Calculated properties

Bi2 Ga1 Sb1 Sn1 Zn1 (space group Imm2, no. 44) | r²SCAN+SOC | enthalpy of mixing ΔH_mix from the Imm2 end members ZnGaSnSb₃ and ZnGaSnBi₃ -1.319 meV per atom